Computed values

selenium–niobium neutral-atom pair in isolation, pair energy minus the sum of the isolated-atom energies, lowest state found
functional: scalar-relativistic LDA
remark: not checked against measurements
interaction energy at a separation of 1.3 Å: 43.56 eV
interaction energy at a separation of 1.4 Å: 26.31 eV
interaction energy at a separation of 1.5 Å: 14.66 eV
interaction energy at a separation of 1.6 Å: 6.857 eV
interaction energy at a separation of 1.8 Å: -1.722 eV
interaction energy at a separation of 2 Å: -5.127 eV

Sc-doped layered hexagonal GaN (50% of cation sites, layers held flat), in-plane lattice fixed to that of wurtzite (0001) at 0% biaxial strain, one Ga24Sc24N48 special quasirandom structure
functional: PBEsol
remark: the same calculation in HSE06 missed its lab check
calculated Eg (counting any defect levels): 1.4 eV

gas-phase reaction Sc(MeCp)3 → Sc(cyclo[C(CH2)CHCHCHCH])(MeCp) + MeCpH, MeCpH: 1-methylcyclopentadiene
functional: transition-state theory on ωB97M(2)//PBE0-D3(BJ) with Lindemann falloff
remark: the same calculation in ωB97M-V missed its lab check on main-group rates; the saddle lies below the separated products; a bond opens before this saddle, over an unknown barrier
common logarithm of an upper bound to k in s⁻¹ at 300 °C, N2 bath gas at 100 Pa: -4.6

elementary step *Al(N(CH3)2)(CH3O) → *Al(N(CH3)2) + *CH3O on Al3Ta(110) (Al termination)
functional: r2SCAN+rVV10//rev-vdW-DF2
remark: the same calculation in rev-vdW-DF2 missed its lab check
Ea from the adsorbed reactant: 0.73 eV

gaseous BH2OC(CF3)(CHC(CF3)(O))
functional: PBE0-D3(BJ)
r_min(B–H): 1.190 Å
max. B-H bond length: 1.21 Å
B-O internuclear distance: 1.54 Å
C-O internuclear distance: 1.26 Å
r_min(C–C): 1.390 Å
longest bonded C-C distance: 1.53 Å

a-InGaZnO4 model prepared by cooling at 270 K/ps, In atom (with a share of the trapped electrons; neighbours O at 2.06, 2.15 and 2.23 Å; nearest metal Ga at 2.57 Å; 3.79 Å from the defect) at interstitial H (charge -1; as a hydroxyl; nearest metals Zn at 2.6 Å, Zn at 2.7 Å, Zn at 2.8 Å, In at 2.9 Å and In at 3.3 Å)
functional: r2SCAN ΔSCF
remark: not checked against measurements; a learned potential made the glass; metals trap two of the electrons, and in HSE06 such forms are almost never as stable as charge +1; includes a lasting rearrangement of the glass; without the cell's charged background, about 0.2 eV higher per unit of positive charge
In 3d core-level binding energy shift relative to the In average in the defect-free film: -0.15 eV

vacant S site in a free-standing single puckered layer of SnS
functional: HSE06
remark: such sites, shapes and spins missed their lab check
net spin magnetic moment (q = +2): 0.0 μB
net spin magnetic moment (q = +1): 1 μB
net spin magnetic moment (q = 0): 0.0 μB
net spin magnetic moment (q = -1): 1 μB
net spin magnetic moment (q = -2): 0.0 μB

niobium-doped 2H-MoS2 (P63/mmc) at a doping level of 3.7×10²⁰ atoms/cm³ (2% Mo-site substitution), layered bulk, neutral dopants in a periodic supercell, undoped r2SCAN+rVV10 lattice parameters, without SOC
functional: LAK on r2SCAN+rVV10 geometries
remark: not checked against measurements
band velocity at EF normalised to the undoped value after correction for band folding by the dopant array: 0.98
spectral weight of the unfolded band at the Fermi surface: 88 %
Nb-projected weight of the band at EF: 3.3 %
fraction of the band on the replaced host atom prior to doping, at the Fermi surface: 1.4 %

Ge–O bond cleavage by aqueous F⁻ in GeF3-OSiH3 (a cluster model of SiGe oxide), with 3 extra explicit water molecules and 1 M etchant, via an associative route
functional: r2SCAN-D4/SMD//B3LYP-D4
remark: this method missed its lab check
G(reactant complex) − G(separated reactants) at 25 °C: 37.7 kJ mol⁻¹
Gibbs free energy at 25 °C of adduct intermediate Int1 referenced to the infinitely separated reactants: -60.2 kJ mol⁻¹
TS2 free energy at 25 °C referenced to infinitely separated reactants (Ge-F bond forming, 3 H transfers): -46.6 kJ mol⁻¹
relative free energy at 25 °C of the adduct formed as the second intermediate, with the sum of the isolated reactants set to zero: -95.1 kJ mol⁻¹
G(TS3, 2 H transfers) − ΣG(isolated reactants) at 25 °C: -75.6 kJ mol⁻¹
Gibbs free energy change for forming the third intermediate (adduct) from the isolated reactants at 25 °C: -78.4 kJ mol⁻¹

wurtzite AlN (space group P63mc), vacancy on N's site, charge +1
functional: PBEsol (partly with r2SCAN force constants) + T-matrix
remark: not checked against measurements; the defect's scattering is probably a little low; a weak resonance can come from the cell's size; a lower structure may have been missed; this charge state may not be the stable one
resonance frequency for phonon scattering: 5.0 THz

diamond-cubic Ge (space group Fd-3m), interstitial C, net spin 1 μB at charge +1 and 0 μB at charge 0
functional: HISS
remark: the spin is unsure; such values missed their lab check
spectral width of the emission at T = 0 K (e⁻ capture, initial q = +1): 0.12 eV
photoluminescence linewidth at 0 K for recombination of a valence-band hole with the defect in charge state 0: 0.14 eV

the reaction Si2H6* → 2 SiH3* on Mo(110) precovered with 8.9 Cl per nm², 1.12 nm² cell
functional: harmonic transition-state theory on RPBE//rev-vdW-DF2
remark: an adsorbed state may be short-lived; the layer rearranges into a higher form than its reference, and a lower one may exist; only an estimate, as no saddle converged; the reactant is unbound in this method, so this means little
log10 kf(200 °C) in s⁻¹: -16.2
log10 kf(300 °C) in s⁻¹: -11.6
log10 kf(400 °C) in s⁻¹: -8.4

W(110) surface reaction step Al(CH3)2(s) + WO2Cl2(s) → Al(CH3)2Cl(s) + WO2Cl(s), with (s) denoting an adsorbed surface species
functional: optB88-vdW//rev-vdW-DF2
remark: the same calculation in rev-vdW-DF2 missed its lab check; a pose with a barely broken bond is lower; only an estimate, as no saddle converged
activation energy relative to the separately adsorbed reactants: 0.07 eV

baddeleyite (zirconia), O interstitial, charge +1, spin 1/2, about C1 symmetry, nucleus: Zr with 7 O at 2.07 to 2.27 Å, 3.25 Å from the atom with the most spin
functional: HSE06
remark: this charge is never the stable one; the isotropic part is numerically unsure by about 3 MHz; the isotropic part lacks core polarization
a_iso(⁹¹Zr): 2.91 MHz

interstitial H near the interface of SiO2 on Si(001) under 1.5% biaxial tension, 5.5 Å from interface 1 in a-SiO2, bonded to 1 O for q = +1 and to 1 Si for q = -1
functional: HSE06
remark: one site in one model; one charge is only metastable; this method missed its lab check
(+1/0) charge transition level above the Si VBM: 1.55 eV
trap depth below the Si conduction band, +1/0 transition: -0.68 eV
Et − Ev (+1/0), a-SiO2: 5.43 eV
conduction band minimum of amorphous SiO2 minus the (+1/0) charge transition level: 2.04 eV

gaseous Zn(NiPr2)⁺, triplet, cation of: (diisopropylamido)zinc
functional: ωB97X-D3(BJ)
remark: a ground state's spin is unsure; the ion is at best metastable
zero point energy (ZPE): 5.290 eV